Na3Gd(BO3)2 in P21/c
functional: DFT (r2SCAN)
mean Bader atomic volume of sodium: 8.5 Å3
mean Bader atomic volume of gadolinium: 14.1 Å3
mean Bader atomic volume of boron: 1.8 Å3
mean Bader atomic volume of oxygen: 16.5 Å3

KMo<sub>2</sub>S<sub>4</sub> in P2
functional: DFT (r2SCAN)
mean Bader atomic volume of potassium: 22.0 Å3
mean Bader atomic volume of molybdenum: 12.5 Å3
mean Bader atomic volume of sulfur: 25.0 Å3

W<sub>3</sub>Mo<sub>4</sub> in I4/mmm
functional: DFT (r2SCAN)
mean Bader atomic volume of tungsten: 16.4 Å3
mean Bader atomic volume of molybdenum: 15.3 Å3

Rb<sub>3</sub>PrTb<sub>2</sub>Te<sub>6</sub> in C2/m
functional: r2SCAN+rVV10
mean Bader atomic volume of rubidium: 29.7 Å3
mean Bader atomic volume of praseodymium: 22.3 Å3
mean Bader atomic volume of terbium: 18.6 Å3
mean Bader atomic volume of tellurium: 50.7 Å3

CaLaPd2 in Pmc21
functional: DFT (r2SCAN)
mean Bader atomic volume of calcium: 14.5 Å3
mean Bader atomic volume of lanthanum: 23.9 Å3
mean Bader atomic volume of palladium: 29.6 Å3

HfPd<sub>9</sub>Cu<sub>2</sub> in P4/mmm
functional: DFT (r2SCAN)
mean Bader atomic volume of hafnium: 12.0 Å3
mean Bader atomic volume of palladium: 15.8 Å3
mean Bader atomic volume of copper: 11.5 Å3

Y<sub>3</sub>Zn<sub>4</sub>Sn<sub>4</sub> in Immm
functional: DFT (r2SCAN)
mean Bader atomic volume of yttrium: 18.2 Å3
mean Bader atomic volume of zinc: 19.2 Å3
mean Bader atomic volume of tin: 29.7 Å3

BaPb3-type yttrium trialuminide
functional: DFT (r2SCAN)
mean Bader atomic volume of yttrium: 16.2 Å3
mean Bader atomic volume of aluminum: 20.5 Å3

C<sub>9</sub>H<sub>4</sub>S<sub>4</sub> in C2/c
functional: r2SCAN+rVV10
mean Bader atomic volume of carbon: 10.6 Å3
mean Bader atomic volume of hydrogen: 6.8 Å3
mean Bader atomic volume of sulfur: 25.8 Å3

Sc<sub>3</sub>Cu<sub>4</sub>Ga<sub>2</sub> in C2/m
functional: DFT (r2SCAN)
mean Bader atomic volume of scandium: 11.3 Å3
mean Bader atomic volume of copper: 17.9 Å3
mean Bader atomic volume of gallium: 19.5 Å3

In<sub>2</sub>Te<sub>2</sub>S in Imm2
functional: r2SCAN+rVV10
mean Bader atomic volume of indium: 22.8 Å3
mean Bader atomic volume of tellurium: 41.9 Å3
mean Bader atomic volume of sulfur: 34.1 Å3

Sc<sub>5</sub>SnTe<sub>5</sub> in C2/m
functional: r2SCAN+rVV10
mean Bader atomic volume of scandium: 12.2 Å3
mean Bader atomic volume of tin: 38.0 Å3
mean Bader atomic volume of tellurium: 39.9 Å3

NiSnTe in Pca2<sub>1</sub>
functional: DFT (r2SCAN)
mean Bader atomic volume of nickel: 14.4 Å3
mean Bader atomic volume of tin: 22.0 Å3
mean Bader atomic volume of tellurium: 26.6 Å3

Na(O<sub>2</sub>)<sub>2</sub> in P4/mbm
functional: DFT (r2SCAN)
mean Bader atomic volume of sodium: 8.3 Å3
mean Bader atomic volume of oxygen: 13.8 Å3

Ir<sub>11</sub>Zn<sub>6</sub>B<sub>6</sub> in Pmmm
functional: DFT (r2SCAN)
mean Bader atomic volume of iridium: 16.5 Å3
mean Bader atomic volume of zinc: 10.2 Å3
mean Bader atomic volume of boron: 6.1 Å3

HgSnGeO<sub>5</sub> in C2/c
functional: DFT (r2SCAN)
mean Bader atomic volume of mercury: 19.0 Å3
mean Bader atomic volume of tin: 9.7 Å3
mean Bader atomic volume of germanium: 8.0 Å3
mean Bader atomic volume of oxygen: 14.1 Å3

C<sub>18</sub>H<sub>14</sub>F<sub>4</sub>N<sub>2</sub>O<sub>2</sub> in P-1
functional: r2SCAN+rVV10
mean Bader atomic volume of carbon: 9.3 Å3
mean Bader atomic volume of hydrogen: 5.5 Å3
mean Bader atomic volume of oxygen: 16.6 Å3
mean Bader atomic volume of nitrogen: 13.7 Å3
mean Bader atomic volume of fluorine: 15.1 Å3

C<sub>24</sub>H<sub>42</sub>As<sub>2</sub>Cl<sub>2</sub>Pd in P-1
functional: r2SCAN+rVV10
mean Bader atomic volume of palladium: 19.9 Å3
mean Bader atomic volume of carbon: 10.6 Å3
mean Bader atomic volume of arsenic: 15.0 Å3
mean Bader atomic volume of hydrogen: 6.7 Å3
mean Bader atomic volume of chlorine: 33.1 Å3

K<sub>2</sub>Y<sub>4</sub>Sn<sub>2</sub>S<sub>11</sub> in P4/ncc
functional: r2SCAN+rVV10
mean Bader atomic volume of potassium: 22.8 Å3
mean Bader atomic volume of yttrium: 14.3 Å3
mean Bader atomic volume of tin: 18.7 Å3
mean Bader atomic volume of sulfur: 33.7 Å3

CaLaIn<sub>2</sub> in P4/mmm
functional: DFT (r2SCAN)
mean Bader atomic volume of calcium: 16.0 Å3
mean Bader atomic volume of lanthanum: 26.2 Å3
mean Bader atomic volume of indium: 39.0 Å3

Y<sub>6</sub>C<sub>2</sub>S in C2/m
functional: DFT (r2SCAN)
mean Bader atomic volume of yttrium: 23.3 Å3
mean Bader atomic volume of carbon: 21.9 Å3
mean Bader atomic volume of sulfur: 27.0 Å3

Sr<sub>3</sub>W<sub>2</sub>O<sub>9</sub> in R-3c
functional: DFT (r2SCAN)
mean Bader atomic volume of strontium: 16.6 Å3
mean Bader atomic volume of tungsten: 8.7 Å3
mean Bader atomic volume of oxygen: 13.3 Å3

K<sub>4</sub>PaNp<sub>3</sub>S<sub>8</sub> in R-3m
functional: r2SCAN+rVV10
mean Bader atomic volume of potassium: 20.7 Å3
mean Bader atomic volume of protactinium: 20.8 Å3
mean Bader atomic volume of neptunium: 21.5 Å3
mean Bader atomic volume of sulfur: 32.0 Å3

K<sub>2</sub>YUS<sub>4</sub> in P2/m
functional: r2SCAN+rVV10
mean Bader atomic volume of potassium: 20.7 Å3
mean Bader atomic volume of yttrium: 14.8 Å3
mean Bader atomic volume of uranium: 21.4 Å3
mean Bader atomic volume of sulfur: 32.8 Å3